Relaxed structures from a DFT study of these cases:
- an O vacancy with added H near the interface of Al2O3 on Al0.25Ga0.75N(0001)
- an O vacancy near the interface of Al2O3 on Al0.25Ga0.75N(0001)

They can include metastable forms and reference structures, such as a clean host or a free molecule. Learned potentials proposed many of the starting structures, and made any amorphous part.

A periodic cell (Al71Ga56H5N75O78, net moment 1 μB), relaxed in r2SCAN:
285
Lattice="11.4785 0 0 -0.4415 11.47 0 -0.3357 -0.4538 23.5157" pbc="T T T"
N 3.49 0.884 0.012
N 5.573 3.178 0.028
N 8.717 2.396 0.148
N 2.524 4.001 0.124
N 10.945 4.796 0.121
N 7.838 5.494 0.059
N 0.799 10.088 0.057
N 0.352 1.682 0.195
N 4.706 6.291 0.2
N 6.913 8.591 0.183
N 6.532 0.162 0.315
N 1.731 7.08 0.277
N 10.035 7.844 0.324
N 3.942 9.326 0.256
N 9.11 10.921 0.332
Al 5.171 1.458 0.729
Ga 2.177 2.178 0.728
Ga 7.345 3.719 0.691
Ga 10.47 3.003 0.754
Ga 4.318 4.463 0.771
Ga 1.216 5.255 0.815
Ga 9.563 6.001 0.817
Ga 6.535 6.761 0.785
Ga 2.56 10.623 0.766
Ga 10.955 11.339 0.811
Al 8.278 0.718 0.885
Al 3.48 7.57 0.852
Ga 0.35 8.351 0.856
Ga 8.66 9.091 0.905
Al 5.66 9.835 0.865
N 5.167 1.39 2.671
N 2.15 2.166 2.7
N 10.51 2.967 2.704
N 7.392 3.725 2.687
N 4.312 4.488 2.727
N 6.517 6.796 2.738
N 3.393 7.557 2.736
N 5.656 9.889 2.749
N 2.548 10.666 2.724
N 8.234 0.68 2.762
N 1.234 5.303 2.763
N 9.604 6.012 2.768
N 0.388 8.303 2.796
N 8.718 9.088 2.819
N 10.943 11.368 2.752
Al 6.497 0.18 3.345
Al 3.44 0.929 3.339
Ga 5.634 3.191 3.325
Ga 2.544 3.973 3.347
Ga 0.361 1.696 3.356
Ga 8.73 2.473 3.357
Ga 10.944 4.744 3.383
Ga 7.825 5.5 3.365
Ga 4.748 6.28 3.36
Al 1.679 7.043 3.381
Ga 10.063 7.805 3.39
Ga 6.946 8.576 3.413
Ga 3.866 9.361 3.356
Ga 0.804 10.113 3.401
Ga 9.158 10.889 3.399
N 6.519 0.171 5.247
N 3.406 0.891 5.257
N 0.312 1.719 5.315
N 8.782 2.472 5.317
N 5.645 3.208 5.286
N 2.546 3.973 5.301
N 10.926 4.702 5.345
N 7.808 5.541 5.322
N 4.797 6.311 5.32
N 1.666 7.033 5.279
N 10.03 7.836 5.345
N 3.842 9.383 5.309
N 0.826 10.123 5.348
N 6.987 8.556 5.366
N 9.168 10.831 5.354
Ga 8.282 0.677 5.929
Ga 5.176 1.423 5.907
Ga 2.099 2.188 5.944
Al 10.504 2.953 5.948
Ga 7.415 3.728 5.921
Ga 4.321 4.502 5.896
Ga 9.605 6.02 5.925
Al 6.53 6.804 5.92
Ga 3.429 7.577 5.924
Ga 0.347 8.322 5.939
Al 8.729 9.08 5.943
Ga 5.635 9.862 5.928
Al 2.552 10.628 5.927
Ga 11.387 -0.085 5.959
Ga 1.223 5.25 5.951
N 4.277 4.492 7.845
N 6.538 6.806 7.816
N 2.572 10.601 7.831
N -0.056 -0.054 7.922
N 8.284 0.703 7.893
N 5.166 1.437 7.864
N 2.063 2.224 7.928
N 10.5 2.899 7.862
N 7.443 3.695 7.882
N 1.258 5.22 7.934
N 9.62 6.004 7.874
N 3.439 7.62 7.886
N 0.35 8.309 7.893
N 8.743 9.091 7.85
N 5.592 9.867 7.888
Ga 5.634 3.228 8.441
Ga 4.765 6.294 8.421
Ga 6.506 0.186 8.516
Ga 3.398 0.918 8.51
Al 0.335 1.687 8.536
Al 8.754 2.443 8.464
Al 2.578 3.964 8.481
Ga 10.916 4.711 8.505
Ga 7.843 5.517 8.471
Ga 1.683 7.046 8.508
Ga 10.061 7.785 8.505
Ga 6.958 8.608 8.475
Al 3.86 9.377 8.478
Ga 0.809 10.091 8.53
Ga 9.196 10.885 8.496
N 8.786 2.459 10.353
N 5.614 3.26 10.386
N 2.668 3.975 10.399
N 7.818 5.527 10.434
N 4.788 6.279 10.356
N 3.86 9.416 10.384
N 9.216 10.881 10.447
N 6.468 0.194 10.493
N 3.374 0.884 10.489
N 0.31 1.681 10.491
N 10.886 4.689 10.49
N 1.705 7.024 10.498
N 10.065 7.749 10.462
N 6.929 8.68 10.453
N 0.849 10.041 10.502
Ga 7.415 3.699 10.919
Ga 1.246 5.192 10.893
Ga 5.126 1.506 11.032
Al 10.468 2.923 11.042
Al 4.397 4.553 10.979
Ga 6.522 6.846 10.994
Ga 3.503 7.599 10.96
Ga 8.766 9.107 10.984
Al 5.581 9.913 11.031
Ga 8.29 0.68 11.069
Ga 2.09 2.223 11.06
Ga 0.347 8.252 11.138
Al 2.546 10.597 11.105
Ga -0.054 -0.177 11.166
Ga 9.552 5.995 11.163
H 8.34 0.701 12.605
H 6.679 7.149 12.63
O 4.785 4.766 12.743
O 1.192 4.988 12.733
O 7.353 3.351 12.761
O 3.955 7.474 12.771
O 9.086 8.968 12.816
O 5.297 9.896 12.787
O 4.741 2.015 12.871
O 10.422 2.964 12.875
O 2.566 10.772 12.903
O 1.875 2.415 12.996
O 8.953 6.09 13.024
O -0.248 10.749 12.987
O 0.231 7.879 13.063
Al 5.712 3.377 13.624
Al 8.297 7.648 13.609
Al 8.784 2.826 13.737
Al 0.527 3.557 13.664
Al 3.994 6.002 13.789
Al 0.833 6.37 13.786
Al 5.164 8.379 13.817
Al 10.625 9.231 13.929
Al 4.104 10.818 13.876
Al 3.322 2.192 13.991
Al 1.145 11.17 14.165
O 8.701 1.27 14.636
O -0.377 5.337 14.582
O 2.422 6.202 14.648
O 6.964 8.5 14.617
O 5.576 0.403 14.842
O 4.134 3.585 14.836
Al 9.321 5.658 14.821
O 5.136 6.804 14.853
O 4.168 9.37 14.938
O 3.152 0.667 14.961
O 9.588 7.582 14.987
O 0.463 0.806 15.064
O 6.667 2.903 15.1
O 9.023 3.915 15.062
O 0.742 9.662 15.109
O 9.476 10.188 15.095
Al 10.188 0.442 15.255
Al 7.065 1.091 15.449
O 0.879 3.358 15.401
O 7.503 5.816 15.509
Al 7.99 9.536 15.784
Al 6.513 7.207 16
Al 7.486 4.111 16.194
Al -0.115 4.733 16.322
Al 4.552 0.771 16.38
Al 2.338 6.363 16.423
O 7.25 10.976 16.397
Al 0.563 1.933 16.558
Al 4.344 3.88 16.587
Al 3.993 9.056 16.641
O 2.487 8.11 16.741
O 10.324 1.272 16.779
O 9.728 5.683 16.796
O 0.714 6.159 16.847
Al 0.965 9.127 16.765
Al 9.634 7.467 16.915
O 7.948 8.153 16.906
O 6.186 1.346 17.06
O 3.825 2.275 17.121
O 5.924 4.432 17.234
O 5.295 7.929 17.194
O 3.259 5.131 17.276
O 10.778 8.794 17.28
O 3.962 10.697 17.333
O -0.208 3.407 17.54
O 8.485 3.691 17.668
Al 7.181 0.266 17.937
Al 9.617 2.379 17.947
O 1.524 1.325 17.985
O 1.553 9.818 18.346
O 8.501 1.098 18.638
Al 9.067 5.238 18.555
Al 3.264 2.241 18.81
O 9.704 7.119 18.832
Al 5.066 7.579 18.935
Al 10.273 9.222 18.968
Al 1.521 -0.077 19.103
Al 5.88 4.546 19.069
O 5.909 10.706 19.103
O 2.096 3.6 19.186
Al 2.916 5.225 19.247
O 3.74 8.742 19.208
O 8.671 10.014 19.178
Al 4.094 10.59 19.248
O -0.636 10.93 19.178
Al 0.272 3.379 19.335
O 4.638 5.921 19.292
O 1.678 6.566 19.337
O 3.395 0.536 19.478
O 10.562 2.067 19.478
O 4.775 3.19 19.522
O 10.64 4.855 19.46
Al 1.938 8.371 19.506
Al 9.849 0.398 19.57
O 7.523 5.124 19.568
Al -0.196 6.577 19.68
Al 7.112 9.597 19.73
O 6.496 8.006 19.789
O 0.11 8.424 19.929
O 1.577 -0.345 21.014
O 6.707 1.998 21.203
O 0.539 3.546 21.209
O 3.031 5.042 21.167
O 3.976 10.524 21.187
O 9.281 0.522 21.285
O 2.046 8.59 21.323
O 3.389 2.21 21.426
Al 5.216 2.848 21.428
O 5.781 4.68 21.402
O 10.8 6.285 21.442
O 8.93 3.766 21.463
Al 7.583 5.045 21.518
O 7.235 9.667 21.494
Al 3.171 0.382 21.557
O 8.01 6.842 21.596
O 4.81 7.56 21.577
O 10.015 9.196 21.605
Al 0.468 9.518 21.63
Al 10.583 4.465 21.735
Al 8.322 2.037 21.771
Al 2.227 3.561 21.765
Al 6.615 7.987 21.761
Al 4.456 5.813 21.853
Al 3.659 8.919 21.915
Al 9.619 7.458 22.017
Al 8.743 10.393 22.034
H 0.012 1.203 22.688
H 6.226 -0.31 22.805
H 1.361 6.645 22.771

A periodic cell (Al71Ga56H5N75O78, charge +3), relaxed in r2SCAN:
285
Lattice="11.4785 0 0 -0.4415 11.47 0 -0.3357 -0.4538 23.5157" pbc="T T T"
N 3.499 0.883 0.029
N 5.578 3.176 0.039
N 2.524 4.001 0.134
N 7.838 5.487 0.071
N 0.806 10.077 0.063
N 0.36 1.677 0.198
N 8.721 2.4 0.162
N 10.949 4.787 0.159
N 4.712 6.292 0.198
N 6.923 8.588 0.19
N 6.543 0.16 0.321
N 1.739 7.075 0.286
N 10.037 7.843 0.305
N 3.963 9.328 0.274
N 9.123 10.914 0.33
Al 5.182 1.452 0.734
Ga 2.185 2.174 0.727
Ga 7.347 3.714 0.701
Ga 10.477 2.99 0.764
Ga 4.323 4.464 0.767
Ga 1.227 5.254 0.827
Ga 9.564 6.005 0.818
Ga 6.537 6.761 0.784
Ga 0.351 8.339 0.846
Ga 2.573 10.618 0.768
Ga 10.964 11.333 0.802
Al 8.288 0.712 0.881
Al 3.49 7.572 0.85
Ga 8.671 9.086 0.898
Al 5.678 9.835 0.874
N 5.179 1.382 2.676
N 2.162 2.156 2.7
N 10.522 2.955 2.713
N 7.401 3.717 2.696
N 4.323 4.481 2.726
N 6.527 6.786 2.742
N 3.407 7.549 2.737
N 2.561 10.656 2.726
N 10.956 11.358 2.745
N 8.246 0.669 2.76
N 1.247 5.292 2.773
N 9.614 6.006 2.773
N 0.396 8.292 2.791
N 8.73 9.078 2.818
N 5.669 9.882 2.757
Al 6.509 0.172 3.338
Al 3.452 0.92 3.332
Ga 0.378 1.682 3.341
Ga 8.739 2.459 3.34
Ga 5.64 3.18 3.313
Ga 2.559 3.959 3.334
Ga 4.756 6.271 3.349
Ga 3.878 9.352 3.345
Ga 10.955 4.733 3.37
Ga 7.834 5.492 3.357
Al 1.692 7.036 3.365
Ga 10.074 7.798 3.378
Ga 6.957 8.568 3.399
Ga 0.816 10.103 3.381
Ga 9.171 10.88 3.38
N 6.529 0.158 5.243
N 3.42 0.878 5.256
N 0.333 1.699 5.302
N 8.793 2.452 5.302
N 5.653 3.192 5.278
N 2.565 3.953 5.291
N 10.944 4.685 5.346
N 7.824 5.526 5.329
N 4.806 6.294 5.317
N 1.686 7.021 5.265
N 10.046 7.824 5.347
N 3.854 9.368 5.305
N 0.842 10.111 5.331
N 9.183 10.822 5.341
N 6.995 8.544 5.359
Ga -0.074 -0.102 5.931
Ga 8.291 0.66 5.903
Ga 5.188 1.407 5.892
Ga 2.114 2.171 5.928
Al 10.517 2.922 5.908
Ga 7.424 3.698 5.882
Ga 4.335 4.484 5.877
Ga 1.255 5.237 5.908
Ga 9.626 6.005 5.893
Al 6.537 6.794 5.894
Ga 3.445 7.565 5.904
Ga 0.375 8.314 5.897
Al 8.733 9.075 5.907
Ga 5.643 9.851 5.907
Al 2.566 10.614 5.91
N 10.514 2.854 7.825
N 7.453 3.655 7.849
N 4.298 4.468 7.835
N 6.546 6.79 7.805
N 8.74 9.087 7.823
N 2.587 10.584 7.82
N -0.039 -0.079 7.899
N 8.288 0.683 7.871
N 5.182 1.416 7.857
N 2.079 2.206 7.925
N 1.303 5.203 7.895
N 9.655 5.983 7.885
N 3.452 7.6 7.876
N 0.389 8.298 7.856
N 5.6 9.849 7.876
Al 8.766 2.413 8.434
Ga 5.646 3.2 8.423
Ga 10.992 4.642 8.377
Ga 7.838 5.467 8.353
Ga 4.764 6.269 8.389
Ga 10.094 7.824 8.384
Ga 6.956 8.601 8.439
Ga 6.518 0.163 8.502
Ga 3.418 0.895 8.488
Al 0.354 1.654 8.51
Al 2.604 3.943 8.464
Ga 1.699 7.024 8.482
Al 3.869 9.358 8.464
Ga 0.83 10.078 8.503
Ga 9.207 10.887 8.453
N 8.797 2.428 10.331
N 4.804 6.251 10.337
N 5.636 3.243 10.38
N 2.686 3.959 10.401
N 10.961 4.616 10.381
N 7.866 5.476 10.357
N 10.101 7.779 10.37
N 3.859 9.39 10.374
N 9.222 10.874 10.399
N 6.475 0.162 10.486
N 3.395 0.859 10.47
N 0.322 1.655 10.477
N 1.714 6.993 10.484
N 6.922 8.645 10.457
N 0.855 10.021 10.479
Ga 9.667 5.968 10.562
Ga 6.561 6.799 10.835
Ga 7.439 3.656 10.893
Ga 1.277 5.169 10.903
Ga 3.515 7.578 10.943
Ga 8.765 9.103 10.896
Ga 5.143 1.481 11.014
Ga 2.112 2.189 11.014
Al 10.471 2.885 11.017
Al 4.416 4.531 10.974
Al 5.562 9.893 11.049
Ga -0.055 -0.203 11.133
Ga 8.296 0.648 11.064
Ga 0.376 8.243 11.115
Al 2.549 10.577 11.095
H 8.336 0.673 12.601
O 4.799 4.788 12.748
O 1.059 4.956 12.748
O 7.04 6.849 12.745
O 9.041 9.034 12.718
O 7.377 3.46 12.761
O 3.914 7.452 12.763
O 5.224 9.894 12.804
O 4.758 2.009 12.855
O 1.908 2.379 12.948
O 10.405 2.972 12.859
O 2.522 10.759 12.888
O 0.172 7.855 13.017
O -0.276 10.726 12.954
H 6.676 6.12 13.271
Al 0.556 3.425 13.591
Al 5.705 3.374 13.611
Al 8.076 7.979 13.649
Al 8.779 2.905 13.782
Al 3.933 5.991 13.806
Al 0.742 6.354 13.804
Al 4.998 8.426 13.869
Al 10.58 9.221 13.871
Al 4.036 10.866 13.916
Al 3.336 2.176 13.98
Al 1.109 11.127 14.145
O 8.706 1.329 14.641
O 2.35 6.195 14.648
O 10.984 5.473 14.709
O 9.373 7.486 14.688
O 6.819 8.66 14.728
O 4.121 3.589 14.821
O 5.084 6.832 14.843
O 5.575 0.407 14.865
O 3.153 0.645 14.929
O 0.439 0.804 15.013
O 4.029 9.41 14.976
O 6.667 2.915 15.071
O 8.967 4.045 15.078
O 0.641 9.636 15.113
O 9.404 10.155 15.059
Al 10.161 0.421 15.235
Al 9.249 5.79 15.227
O 0.884 3.336 15.332
Al 7.061 1.116 15.466
O 7.393 5.837 15.589
Al 7.937 9.616 15.884
Al 6.426 7.26 16.037
Al 7.391 4.104 16.233
Al 0.018 4.669 16.272
Al 4.553 0.79 16.405
Al 2.296 6.385 16.445
Al 0.56 1.885 16.549
O 7.275 11.084 16.454
Al 4.303 3.885 16.591
Al 3.903 9.091 16.703
O 10.332 1.215 16.776
O 2.403 8.125 16.752
Al 0.872 9.144 16.805
O 0.699 6.092 16.927
O 7.896 8.203 16.94
O 9.565 5.875 17.016
O 6.168 1.413 17.067
O 3.779 2.281 17.106
O 5.228 7.953 17.205
O 5.882 4.397 17.265
O 3.25 5.157 17.26
Al 9.481 7.581 17.392
O 10.701 8.839 17.397
O 3.954 10.739 17.36
O -0.224 3.394 17.488
O 8.486 3.653 17.626
Al 9.632 2.351 17.919
Al 7.154 0.36 17.991
O 1.51 1.308 17.97
O 1.531 9.839 18.35
Al 9.013 5.089 18.614
O 8.495 1.155 18.675
Al 3.245 2.253 18.812
Al 5.057 7.602 18.962
Al 1.524 -0.064 19.133
Al 5.837 4.541 19.108
O 9.684 7.328 19.142
O 5.898 10.767 19.126
O 2.075 3.619 19.159
O 3.741 8.785 19.188
Al 10.269 9.268 19.208
O 8.652 10.086 19.206
Al 0.26 3.42 19.327
Al 2.902 5.241 19.26
O 4.624 5.938 19.296
Al 4.094 10.631 19.276
O -0.632 10.97 19.288
O 10.635 4.91 19.412
O 1.685 6.591 19.357
O 3.378 0.559 19.493
O 10.565 2.105 19.46
O 4.739 3.186 19.53
Al 1.968 8.396 19.533
Al 9.839 0.439 19.603
O 7.5 5.088 19.578
Al -0.168 6.605 19.754
O 6.51 8.042 19.766
Al 7.092 9.651 19.753
O 0.195 8.464 20.02
O 1.611 -0.349 21.048
O 6.708 2.028 21.205
O 0.534 3.577 21.201
O 3.024 5.047 21.169
O 4.001 10.55 21.2
O 9.278 0.549 21.312
Al 5.204 2.849 21.45
O 5.768 4.682 21.395
O 2.113 8.59 21.355
O 3.382 2.221 21.45
O 8.942 3.78 21.47
O 10.819 6.266 21.483
O 9.991 9.202 21.543
O 7.218 9.683 21.515
Al 3.182 0.394 21.583
Al 7.571 5.035 21.552
O 7.994 6.827 21.599
O 4.83 7.57 21.565
Al 0.532 9.513 21.653
Al 8.318 2.051 21.787
Al 2.221 3.571 21.778
Al 10.59 4.461 21.797
Al 6.626 7.992 21.764
Al 4.449 5.824 21.851
Al 3.705 8.943 21.94
Al 9.608 7.453 21.987
Al 8.738 10.405 22.033
H 0.016 1.199 22.692
H 6.234 -0.316 22.811
H 1.373 6.633 22.78

A periodic cell (Al71Ga56H5N75O78, charge +2, net moment 1 μB), relaxed in r2SCAN:
285
Lattice="11.4785 0 0 -0.4415 11.47 0 -0.3357 -0.4538 23.5157" pbc="T T T"
N 3.487 0.885 0.02
N 5.572 3.179 0.04
N 2.524 4.003 0.131
N 10.942 4.796 0.132
N 7.835 5.495 0.07
N 0.798 10.088 0.066
N 0.35 1.683 0.205
N 8.717 2.398 0.157
N 4.704 6.291 0.214
N 6.911 8.592 0.188
N 6.53 0.163 0.323
N 1.726 7.082 0.286
N 10.032 7.844 0.331
N 3.938 9.325 0.262
N 9.11 10.921 0.34
Al 5.17 1.458 0.733
Ga 2.176 2.18 0.729
Ga 7.343 3.72 0.694
Ga 10.468 3.004 0.76
Ga 4.317 4.463 0.776
Ga 1.215 5.256 0.817
Ga 9.56 6.003 0.82
Ga 6.533 6.764 0.789
Ga 2.559 10.624 0.769
Ga 10.953 11.339 0.814
Al 8.277 0.719 0.89
Al 3.477 7.572 0.858
Ga 0.346 8.353 0.861
Ga 8.658 9.092 0.907
Al 5.658 9.837 0.866
N 5.164 1.397 2.68
N 2.146 2.172 2.707
N 10.507 2.973 2.715
N 7.389 3.731 2.697
N 4.309 4.494 2.736
N 6.514 6.805 2.747
N 3.389 7.564 2.745
N 2.545 10.672 2.732
N 8.232 0.687 2.771
N 1.232 5.309 2.769
N 9.602 6.021 2.776
N 0.383 8.311 2.804
N 8.715 9.096 2.825
N 5.652 9.896 2.755
N 10.94 11.374 2.759
Al 6.494 0.187 3.346
Al 3.436 0.936 3.339
Ga 5.63 3.196 3.323
Ga 2.54 3.979 3.345
Ga 0.359 1.701 3.355
Ga 8.726 2.479 3.357
Ga 10.942 4.752 3.379
Ga 7.822 5.508 3.362
Ga 4.744 6.288 3.356
Al 1.674 7.051 3.381
Ga 10.058 7.815 3.39
Ga 6.944 8.587 3.412
Ga 3.863 9.369 3.355
Ga 0.8 10.12 3.401
Ga 9.155 10.895 3.398
N 6.514 0.183 5.255
N 3.401 0.903 5.262
N 0.308 1.727 5.32
N 8.777 2.484 5.327
N 5.638 3.22 5.29
N 2.539 3.984 5.304
N 10.923 4.716 5.345
N 7.804 5.556 5.325
N 4.789 6.324 5.32
N 1.66 7.046 5.284
N 3.837 9.396 5.315
N 10.024 7.854 5.351
N 6.984 8.575 5.37
N 0.819 10.136 5.354
N 9.163 10.846 5.361
Ga 8.278 0.687 5.924
Ga 5.169 1.434 5.9
Ga 2.094 2.198 5.938
Al 10.504 2.968 5.937
Ga 7.407 3.743 5.908
Ga 4.314 4.516 5.886
Ga 1.219 5.264 5.943
Ga 9.604 6.036 5.91
Al 6.522 6.822 5.906
Ga 3.425 7.59 5.918
Ga 0.342 8.337 5.933
Al 8.723 9.099 5.947
Ga 5.63 9.874 5.924
Al 2.545 10.64 5.925
Ga 11.379 -0.074 5.962
N 4.269 4.509 7.84
N 6.526 6.835 7.803
N 2.562 10.618 7.834
N -0.073 -0.041 7.937
N 8.278 0.722 7.899
N 5.159 1.45 7.866
N 2.058 2.238 7.926
N 10.504 2.921 7.855
N 7.432 3.72 7.88
N 1.252 5.238 7.931
N 9.621 6.029 7.864
N 3.434 7.636 7.883
N 0.346 8.328 7.892
N 8.736 9.118 7.87
N 5.589 9.884 7.892
Al 8.757 2.47 8.425
Ga 5.617 3.243 8.416
Ga 7.835 5.559 8.424
Ga 4.761 6.311 8.413
Ga 6.499 0.2 8.506
Ga 3.389 0.932 8.503
Al 0.333 1.702 8.53
Al 2.57 3.98 8.47
Ga 10.914 4.733 8.485
Ga 1.679 7.064 8.496
Ga 10.059 7.811 8.491
Ga 6.948 8.623 8.477
Al 3.853 9.394 8.471
Ga 0.8 10.108 8.527
Ga 9.181 10.913 8.519
N 8.786 2.511 10.318
N 4.779 6.292 10.346
N 5.608 3.279 10.385
N 2.658 3.99 10.388
N 7.812 5.575 10.386
N 3.855 9.438 10.376
N 6.461 0.217 10.496
N 3.365 0.902 10.486
N 0.304 1.701 10.487
N 10.884 4.717 10.481
N 1.701 7.045 10.486
N 10.06 7.783 10.455
N 6.926 8.709 10.47
N 0.833 10.061 10.502
N 9.181 10.939 10.513
Ga 7.41 3.75 10.764
Ga 1.248 5.216 10.888
Ga 3.502 7.62 10.939
Ga 8.256 0.762 11.043
Ga 5.112 1.521 11.018
Al 10.471 2.95 11.033
Al 4.379 4.575 10.969
Ga 8.755 9.133 11.001
Al 5.571 9.931 11.035
Ga 2.084 2.243 11.055
Ga 9.546 6.024 11.092
Ga 6.504 6.877 11.055
Ga 0.348 8.268 11.131
Al 2.538 10.611 11.098
Ga -0.055 -0.149 11.18
H 8.142 1.188 12.565
O 4.735 4.779 12.749
O 1.2 4.993 12.722
O 7.449 3.756 12.757
O 3.951 7.516 12.751
O 9.14 8.954 12.814
O 5.302 9.923 12.788
O 4.769 2.048 12.854
O 10.422 2.948 12.863
H 7.787 4.703 12.91
O 2.566 10.77 12.892
O 1.881 2.419 12.987
O 8.825 6.014 13.015
O 0.234 7.865 13.046
O -0.237 10.765 12.991
Al 8.362 7.644 13.624
Al 5.625 3.427 13.668
Al 0.523 3.57 13.668
Al 8.815 2.734 13.761
Al 3.975 6.057 13.763
Al 0.827 6.361 13.794
Al 5.181 8.397 13.805
Al 10.67 9.236 13.927
Al 4.091 10.806 13.886
Al 3.321 2.165 13.982
Al 1.162 11.164 14.171
O -0.387 5.285 14.543
O 8.744 1.184 14.649
O 2.425 6.208 14.635
O 6.994 8.459 14.563
O 5.572 0.397 14.827
O 5.159 6.798 14.81
O 3.163 0.645 14.944
O 4.158 3.531 14.856
Al 9.32 5.616 14.875
O 4.186 9.36 14.942
O 6.751 2.85 14.96
O 9.615 7.515 14.968
O 0.491 0.783 15.09
O 9.04 3.862 15.056
O 0.751 9.641 15.093
O 9.496 10.14 15.109
Al 10.23 0.39 15.297
Al 7.086 1.027 15.422
O 0.902 3.345 15.398
O 7.493 5.75 15.501
Al 7.996 9.504 15.784
Al 6.521 7.165 15.984
Al 7.485 4.046 16.191
Al -0.094 4.714 16.316
Al 4.573 0.765 16.383
Al 2.342 6.37 16.416
O 7.232 10.93 16.391
Al 0.583 1.926 16.577
Al 4.314 3.857 16.61
O 2.499 8.11 16.731
Al 4.01 9.05 16.652
O 10.347 1.255 16.795
O 9.736 5.648 16.778
O 0.698 6.188 16.767
Al 0.971 9.113 16.763
Al 9.66 7.436 16.924
O 7.959 8.099 16.867
O 6.227 1.362 17.016
O 3.824 2.245 17.132
O 5.92 4.368 17.205
O 5.306 7.899 17.176
O 3.239 5.119 17.262
O 10.779 8.786 17.272
O 3.983 10.698 17.332
O -0.189 3.4 17.54
O 8.489 3.667 17.661
Al 7.182 0.26 17.93
O 1.534 1.322 18.006
Al 9.627 2.363 17.953
O 1.552 9.808 18.341
O 8.509 1.08 18.629
Al 9.066 5.216 18.558
Al 3.259 2.222 18.826
O 9.706 7.086 18.81
Al 5.075 7.563 18.927
Al 10.282 9.228 18.961
Al 1.527 -0.089 19.113
Al 5.881 4.522 19.057
O 5.913 10.711 19.104
O 2.101 3.595 19.195
O 3.744 8.731 19.189
O 8.674 9.998 19.169
O -0.632 10.928 19.18
Al 0.276 3.371 19.347
Al 2.916 5.22 19.259
O 4.643 5.901 19.264
O 1.669 6.555 19.312
Al 4.102 10.579 19.26
O 3.399 0.519 19.489
O 10.561 2.063 19.484
O 4.777 3.174 19.519
O 10.642 4.842 19.458
Al 1.936 8.36 19.503
Al 9.851 0.392 19.577
O 7.518 5.106 19.558
Al -0.203 6.567 19.687
Al 7.113 9.598 19.736
O 6.494 8.007 19.787
O 0.102 8.412 19.924
O 1.578 -0.355 21.022
O 6.706 1.993 21.213
O 0.539 3.543 21.218
O 3.032 5.045 21.17
O 3.977 10.509 21.193
O 9.28 0.517 21.29
O 2.043 8.577 21.319
O 3.389 2.206 21.428
Al 5.216 2.844 21.432
O 5.778 4.675 21.408
O 10.793 6.278 21.445
O 8.928 3.764 21.471
Al 7.579 5.039 21.519
O 7.239 9.661 21.498
Al 3.173 0.373 21.562
O 8.006 6.835 21.596
O 4.808 7.551 21.578
O 10.018 9.192 21.614
Al 0.467 9.511 21.637
Al 10.581 4.459 21.745
Al 8.321 2.033 21.778
Al 2.229 3.56 21.769
Al 6.613 7.983 21.761
Al 4.457 5.807 21.868
Al 3.655 8.907 21.921
Al 9.614 7.454 22.022
Al 8.744 10.389 22.041
H 0.008 1.206 22.699
H 6.226 -0.308 22.813
H 1.358 6.647 22.781
